First-principles data

r2SCAN run on Sb2Se3, nanosheet finished: CBM depth below vacuum = 4.42 eV
HSE06 run on α-quartz GeO2 (space group P3221), (0001) surface, 5.8 Å film finished: CBM depth below vacuum = 5.90 eV